Simulation summary

r2SCAN+rVV10 run on free-standing (110) slab of tetragonal (P42/nmc) HfO2 with 6 cation layers, orientation given for a 3.6 × 3.6 × 5.2 Å bulk cell, top and bottom each with 1 × (O exchanged for 2 F) per 26 Å² (remark: not checked against measurements; it may have no barrier to the lower form; only metastable; the k-mesh can miss a band edge) finished: ionisation energy I measured to the upper of the slab's two vacuum levels = 8.28 eV, ionization potential (IP) at the face with the lower vacuum level = 8.15 eV, electron affinity of the surface with the higher vacuum level = 3.65 eV, E_EA on the low-vacuum-level side of the slab = 3.52 eV, theoretical band gap (counting any surface states) = 4.63 eV
r2SCAN+rVV10 run on a free-standing (101) film of 5 cation layers cut from tetragonal (P42/nmc) ZrO2, indexed on a 3.6 × 3.6 × 5.2 Å cell, with 4 HF taken up on each face per 45 Å² cell (remark: not checked against measurements; sensitive to the arrangement of H; the k-mesh can miss a band edge) finished: IP (average of both sides) = 7.47 eV, electron affinity averaged over both surfaces = 2.69 eV, theoretical band gap (counting any surface states) = 4.78 eV
r2SCAN+rVV10 run on unsupported 6-cation-layer Hf0.5Zr0.5O2 (100) slab cleaved from the monoclinic P21/c phase, cations ordered in alternating Hf and Zr planes, 2 HF per surface, in-plane cell area 27 Å² (remark: the same calculation in HSE06 missed its lab check; sensitive to the arrangement of H; the k-mesh can miss a band edge) finished: E_vac − E_VBM(bulk) averaged over both surfaces = 7.94 eV
r2SCAN+rVV10 run on freestanding (110)-oriented cubic fluorite CeO2 (Fm-3m) film 9 cation layers thick, no adsorbates (remark: the same calculation in HSE06 missed its lab check; the k-mesh can miss a band edge) finished: E_vac − E_VBM(bulk) averaged over both surfaces = 5.50 eV
r2SCAN+rVV10 run on β-Ga2O3(-201) slab in vacuum (2 cation layers, bulk space group C2/m), indexing cell: 12.2 × 3.0 × 5.8 Å, adsorbates: none (remark: not checked against measurements; the film left that phase as it relaxed, and what it became depends on the search; the k-mesh can miss a band edge) finished: ionisation energy I measured to the upper of the slab's two vacuum levels = 8.25 eV, ionization potential (IP) at the face with the lower vacuum level = 6.98 eV, electron affinity of the surface with the higher vacuum level = 5.60 eV, E_EA on the low-vacuum-level side of the slab = 4.33 eV, theoretical band gap (counting any surface states) = 2.65 eV
r2SCAN+rVV10 run on a free-standing (100) film of 8 cation layers cut from rock salt (Fm-3m) MgO, at -2% biaxial strain, bare (remark: the same calculation in HSE06 missed its lab check; the k-mesh can miss a band edge) finished: E_vac − E_VBM(bulk) averaged over both surfaces = 5.40 eV
HSE06 on r2SCAN+rVV10 geometries run on substrate-free film of 6 cation layers cut parallel to (0001) from a wurtzite-type AlN crystal (P63mc), 2×2 lateral cell of 33 Å², positive face decorated with NH2⁻ and negative face with H⁺, 3 per face per cell (remark: this method missed its lab check; sensitive to the arrangement of H; the k-mesh can miss a band edge) finished: IP (bulk VBM, P⁺ surface) = 6.33 eV, IP (bulk VBM, P⁻ surface) = 4.73 eV
one-shot HSE06 on r2SCAN+rVV10 orbitals and geometries run on a free-standing (101) film of 6 cation layers cut from tetragonal (P42/nmc) ZrO2, indexed on a 3.6 × 3.6 × 5.2 Å cell, bare, doped with 2 Al for Zr and 1 O vacancy per 45 Å² cell, dopants in the second cation layer (remark: not checked against measurements; the k-mesh can miss a band edge) finished: IE (dopant-side face) = 7.12 eV, E_vac − E_VBM at the far surface = 7.89 eV, electron affinity E_ea of the film face nearer the dopant atoms = 2.34 eV, E_vac − E_CBM at the far surface = 3.11 eV, theoretical band gap (counting any surface states) = 4.78 eV
r2SCAN+rVV10 run on a free-standing (001) film of 5 cation layers cut from rutile (P42/mnm) TiO2, bare (remark: not checked against measurements; the k-mesh can miss a band edge) finished: IP (average of both sides) = 6.14 eV, electron affinity averaged over both surfaces = 3.91 eV, theoretical band gap (counting any surface states) = 2.23 eV
one-shot HSE06 on r2SCAN+rVV10 orbitals and geometries run on free-standing HfO2 slab (parent phase: polar orthorhombic Pca21, orientation: (100), cation layers: 6), polar axis c, 1×2 cell, bare, doped with 1 Si for Hf per 51 Å² cell, dopants in the middle layers (remark: not checked against measurements; includes the doped film's leaving its phase; the k-mesh can miss a band edge) finished: ionisation energy I measured to the upper of the slab's two vacuum levels = 8.43 eV, ionization potential (IP) at the face with the lower vacuum level = 8.34 eV, electron affinity of the surface with the higher vacuum level = 2.93 eV, E_EA on the low-vacuum-level side of the slab = 2.84 eV, theoretical band gap (counting any surface states) = 5.50 eV
HSE06 on r2SCAN+rVV10 geometries run on unsupported ultrathin film of rutile-phase GeO2 (P42/mnm) consisting of 2 cation planes parallel to (100), no adsorbates (remark: not checked against measurements; the film left that phase as it relaxed, and what it became depends on the search; the k-mesh can miss a band edge) finished: IP (average of both sides) = 9.16 eV, electron affinity averaged over both surfaces = 4.05 eV, theoretical band gap (counting any surface states) = 5.11 eV
r2SCAN+rVV10 run on free-standing (110) film of 11 cation layers cut from zinc blende (F-43m) ZnO, indexing cell: 4.5 × 4.5 × 4.5 Å, adsorbates: none (remark: the same calculation in HSE06 missed its lab check; the k-mesh can miss a band edge) finished: E_vac − E_VBM(bulk) averaged over both surfaces = 6.20 eV
r2SCAN+rVV10 run on free-standing Al2O3(001) (θ parent phase, C2/m, thickness of 6 cation layers), indexed on a 11.8 × 2.9 × 5.6 Å cell, 2×1 cell, with 2 × (O replaced by NH) on each face per 34 Å² cell (remark: not checked against measurements; sensitive to the arrangement of H; the k-mesh can miss a band edge) finished: IP (average of both sides) = 6.54 eV, electron affinity averaged over both surfaces = 1.76 eV, theoretical band gap (counting any surface states) = 4.77 eV